First-principles data

## VIr2Al8 [#71], Al-site Si (next to 7 Al, 3 Ir and 1 V), site fraction 1/32
r2SCAN meta-GGA results
lattice constant a: 3.969 Å
lattice constant b: 7.426 Å
lattice constant c: 11.10 Å
mean distance from the doped site to its 11 nearest neighbours: 2.703 Å
change in volume per atom: -0.398 %

## Eu2MgZnAl6 [#21]
PET-OMat-S (machine-learned potential) results
shear modulus (Hill average): 35.63 GPa
Young's modulus (Hill average): 87.40 GPa
highest zone-centre vibration of the computed cell: 377.5 cm⁻¹
energy of mixing from EuMgAl3 and EuZnAl3 in the I-4m2 structure: 0.647 meV/atom
Poisson's ratio (Hill average): 0.226
longitudinal speed of sound in a polycrystal: 4.865 km/s